A Ga atom (neighbours O at 1.84, 1.86, 1.86 and 1.86 Å; nearest metal Ga at 2.75 Å; 4.21 Å from the defect) at an O vacancy with one H 2.3 Å away (charge 0; as H on metal; the missing O was bonded to 3 Ga; the metals nearest to the vacant site are Ga at 1.6 Å, Ga at 1.7 Å, Ga at 1.9 Å, Zn at 3.2 Å and Ga at 3.3 Å) in non-crystalline Ga-Zn oxide of metal composition Ga:Zn = 5:1 was studied in r2SCAN (remark: not checked against measurements; a learned potential made the glass; this method's Ga and In couplings were 30 to 70% too small in two measured radicals; the isotropic part lacks core polarization; this form is never the stable one in HSE06), where its isotropic ⁶⁹Ga hyperfine coupling equals 71.6 MHz, its principal ⁶⁹Ga hyperfine value (smallest in size) equals 69.3 MHz, its principal ⁶⁹Ga hyperfine value (middle in size) equals 69.5 MHz and its principal ⁶⁹Ga hyperfine value (largest in size) equals 75.8 MHz.
A Ga atom (neighbours O at 1.81, 1.84 and 1.92 Å; H at 1.57 Å; nearest metal Zn at 3.03 Å; 1.57 Å from the defect) at an O vacancy with one H 2.4 Å away (charge 0; as H on metal; the missing O was bonded to 1 In and 2 Ga; the metals nearest to the vacant site are In at 1.8 Å, In at 2.4 Å, Ga at 2.6 Å, Zn at 3.0 Å and Ga at 3.5 Å) in a-In–Ga–Zn–O with cation ratio In:Ga:Zn = 2:1:1 was studied in LAK on r2SCAN geometries (remark: not checked against measurements; a learned potential made the glass; the isotropic part lacks core polarization; this form is never the stable one in HSE06), where its isotropic ⁶⁹Ga hyperfine coupling equals 35.3 MHz, its principal ⁶⁹Ga hyperfine value (smallest in size) equals 30.3 MHz, its principal ⁶⁹Ga hyperfine value (middle in size) equals 31.1 MHz and its principal ⁶⁹Ga hyperfine value (largest in size) equals 44.5 MHz.
Within r2SCAN, a Ga atom (neighbours O at 1.81, 1.88, 1.89, 2.04 and 2.08 Å; nearest metal Ga at 2.87 Å; 4.92 Å from the defect) at an O vacancy holding one H (charge 0; as H on metal; the missing O was bonded to 2 Ga and 1 Zn; nearest metals Ga at 1.7 Å, Ga at 1.9 Å, Zn at 2.3 Å, Zn at 3.0 Å and Zn at 3.3 Å) in non-crystalline Ga-Zn oxide of metal composition Ga:Zn = 1:1 (remark: not checked against measurements; a learned potential made the glass; it may ionize in a larger cell; this method's Ga and In couplings were 30 to 70% too small in two measured radicals; the isotropic part lacks core polarization; this form is never the stable one in HSE06) is found to have an isotropic ⁶⁹Ga hyperfine coupling of 171 MHz, a principal ⁶⁹Ga hyperfine value (smallest in size) of 166 MHz, a principal ⁶⁹Ga hyperfine value (middle in size) of 167 MHz and a principal ⁶⁹Ga hyperfine value (largest in size) of 179 MHz.
A Ga atom (neighbours O at 1.81, 1.88 and 1.93 Å; nearest metal Ga at 2.79 Å; 1.62 Å from the defect) with the most spin in its sphere at an O vacancy with one H 3.0 Å away (charge 0; as H on metal; the missing O was bonded to 3 Ga; the metals nearest to the vacant site are Ga at 1.6 Å, Ga at 1.8 Å, Ga at 2.2 Å, Ga at 3.5 Å and Ga at 3.5 Å) in amorphous In-Ga oxide (In:Ga = 1:5) was studied in HSE06 on r2SCAN geometries (remark: not checked against measurements; a learned potential made the glass; this method's Ga and In couplings were 30 to 70% too small in two measured radicals; the isotropic part lacks core polarization; this form is never the stable one in HSE06), where its isotropic ⁶⁹Ga hyperfine coupling equals 2078 MHz, its principal ⁶⁹Ga hyperfine value (smallest in size) equals 2005 MHz, its principal ⁶⁹Ga hyperfine value (middle in size) equals 2008 MHz and its principal ⁶⁹Ga hyperfine value (largest in size) equals 2222 MHz.
Within r2SCAN, a Ga atom (neighbours O at 1.78, 1.79 and 1.94 Å; nearest metal Ga at 2.70 Å; 1.83 Å from the defect) with the most spin in its sphere at an O vacancy with one H 2.1 Å away (charge 0; as H on metal; the missing O was bonded to 3 Ga; the metals nearest to the vacant site are Ga at 1.1 Å, Ga at 1.8 Å, Ga at 3.0 Å, Ga at 3.5 Å and Ga at 3.7 Å) in amorphous Ga2O3 (remark: not checked against measurements; a learned potential made the glass; this method's Ga and In couplings were 30 to 70% too small in two measured radicals; the isotropic part lacks core polarization; this form is never the stable one in HSE06) is found to have an isotropic ⁶⁹Ga hyperfine coupling of 980 MHz, a principal ⁶⁹Ga hyperfine value (smallest in size) of 917 MHz, a principal ⁶⁹Ga hyperfine value (middle in size) of 927 MHz and a principal ⁶⁹Ga hyperfine value (largest in size) of 1097 MHz.
Within HSE06 on r2SCAN geometries, a Ga atom (neighbours O at 1.81, 1.86 and 1.88 Å; nearest metal Zn at 2.68 Å; 1.88 Å from the defect) with the most spin in its sphere at an O vacancy holding one H (charge 0; as H on metal; the missing O was bonded to 1 In, 1 Ga and 1 Zn; nearest metals Ga at 1.9 Å, Zn at 1.9 Å, In at 2.5 Å, Ga at 2.6 Å and In at 2.9 Å) in amorphous InGaZnO4 (remark: not checked against measurements; a learned potential made the glass; it may ionize in a larger cell; this method's Ga and In couplings were 30 to 70% too small in two measured radicals; the isotropic part lacks core polarization; this form is never the stable one in HSE06) is found to have an isotropic ⁶⁹Ga hyperfine coupling of 2062 MHz, a principal ⁶⁹Ga hyperfine value (smallest in size) of 1980 MHz, a principal ⁶⁹Ga hyperfine value (middle in size) of 1983 MHz and a principal ⁶⁹Ga hyperfine value (largest in size) of 2222 MHz.